First-principles data

At the harmonic transition-state theory on rev-vdW-DF2 level, H transfer from adsorbed MoH2 to the Mo/Si-terminated tetragonal MoSi2(110) surface to give MoH* and H* (remark: this method missed its lab check on barriers) shows a decadic logarithm of the forward rate coefficient in s⁻¹ at 200 °C of 3.4, a decadic logarithm of the forward rate coefficient in s⁻¹ at 300 °C of 5.2, a decadic logarithm of the forward rate coefficient in s⁻¹ at 400 °C of 6.4 and a log10 of the reverse rate constant in s⁻¹ at 300 °C, per site at unit coverages of 11.2.

According to binary-encounter-Bethe (BEB) theory on Hartree-Fock orbitals with an ωB97M-V threshold, gaseous Pb(OH)4 (name: tetrahydroxolead) (remark: this method missed its lab check; too low, as an outer core shell is left out) has a σ_max (total electron-impact ionization) of 9.85 Å².

At the G0W0@r2SCAN + r2SCAN relaxation energies level, interstitial Ru in luzonite Ga3AlAs4 [P-43m] (an ordered alloy) (remark: a lower state may be missing; less sure for a partly filled d or f shell; not converged with the cell's size; not checked against measurements) shows a (2+/+) CTL above the VBM of 0.52 eV.

At the RPBE//rev-vdW-DF2 level, the reaction Ir(MeCp)(cod)* → Ir(MeCp)* + cod* on Ir(111) precovered with 7.4 O per nm² (1.61 nm² cell, cod: 1,5-cyclooctadiene) (remark: DFT didn't follow the whole path) shows an apparent activation barrier, referenced to the gas-phase reactant of 2.27 eV.